At the DFT-r2SCAN level, In2Sr2Ba (P4/mbm) shows a Fermi-level density of states of 0.73 per eV per atom.

According to DFT-r2SCAN, Zn4YSr2Si4 (Immm) has a mean Bader charge on strontium atoms of 1.35 e, a mean Bader charge on yttrium atoms of 1.66 e, a mean Bader charge on zinc atoms of -0.18 e and a mean Bader charge on silicon atoms of -0.91 e.

At the DFT-r2SCAN level, Rb2Ti6O13 (rubidium hexatitanate) (C2/m) shows a bulk modulus K of 130 GPa.

At the DFT-r2SCAN level, Rh9MoTi2 (P4/mmm) shows a width of the hyperbolic frequency range of 0.00 eV and a mean interband ε″ (800–2500 nm) of 51.

At the DFT-r2SCAN level, Au3Sr7 (P6_3mc) shows a mean Bader charge on strontium atoms of 0.97 e and a mean Bader charge on gold atoms of -2.25 e.

At the DFT-r2SCAN level, SnPd3Ti (Cmcm) shows a n(Sn 5p) per atom summed over filled states of 2.9 and a barycentre of the filled part of the Sn 5p band referenced to the Fermi energy of -3.78 eV.

According to DFT-r2SCAN, Fe5YB2 (Immm) has a ΔEf of -0.22 eV atom⁻¹.

At the DFT-r2SCAN level, Sn3Au4MgBa2 (P-4m2) shows a position of the reflectivity dip of 700 nm and a reflectance at the local minimum of the reflection spectrum of 51 %.

According to DFT-r2SCAN, U2Ru2Sn (P4/mbm) has a uranium site moment of 1.64 μ_B and a ruthenium site moment of -0.39 μ_B.

According to DFT-r2SCAN, MnTaP (Pnma) has an average Bader volume of Ta of 13.5 Å^3, an average Bader volume of Mn of 10.5 Å^3 and an average Bader volume of P of 15.8 Å^3.

At the r2SCAN+rVV10 shifted to the HSE06 gap level, KRbS (Pnma) shows a lowest photon energy with direct absorption coefficient α_dir ≥ 1 μm⁻¹ of 3.56 eV, a calculated absorption onset relative to the band gap of 0.14 eV, a lowest photon energy with direct absorption coefficient α_dir ≥ 10 μm⁻¹ of 4.40 eV, a coefficient of direct absorption for 589 nm light of 0.00 per μm and a photovoltaic efficiency limit of a 0.5 μm film from direct optical transitions of 1.1 %.

According to DFT-r2SCAN, AlNiLa2 (R3m) has a σ_abs/V for a small spherical nanoparticle in water at λ = 400–700 nm of 15 μm²/μm³ and a σ_abs/V for a small spherical nanoparticle in water at λ = 700–1350 nm of 5.1 μm²/μm³.

At the DFT-r2SCAN level, hexagonal nickel monoselenide (P6_3/mmc) shows a dE_g/dP of -26.8 meV/GPa, a calculated V(dE_g/dV) of 2.55 eV, a calculated direct-gap volume deformation potential aV of 2.54 eV, a logarithmic derivative of the magnetic moment with respect to volume of 0.96 and a K of 95.3 GPa.

At the r2SCAN+rVV10 level, TaHS (P-3m1) shows a n(Ta 5d) per atom summed over filled states of 4.0, a barycentre of the filled part of the Ta 5d band referenced to the Fermi energy of -3.82 eV, a n(H 1s) per atom summed over filled states of 1.1, a barycentre of the filled part of the H 1s band referenced to the Fermi energy of -7.11 eV, a n(S 3p) per atom summed over filled states of 4.3 and a barycentre of the filled part of the S 3p band referenced to the Fermi energy of -3.89 eV.

According to DFT-r2SCAN, AlPd5Mg4 (P4/mmm) has a plasma energy ħω_p of 6.26 eV, a vF,rms of 8.65 ×10⁵ m/s, a product of resistivity and mean free path of 12.0 ×10⁻¹⁶ Ω m², a lowest Drude plasma frequency of 6.05 eV, a Drude plasma energy (maximum over directions) of 6.66 eV and a best-axis ρλ of 11.9 ×10⁻¹⁶ Ω m².

According to r2SCAN+U, CsPuP2O8 (P-3) has a mean Bader charge on cesium atoms of 0.93 e, a mean Bader charge on plutonium atoms of 2.81 e, a mean Bader charge on phosphorus atoms of 3.86 e and a mean Bader charge on oxygen atoms of -1.43 e.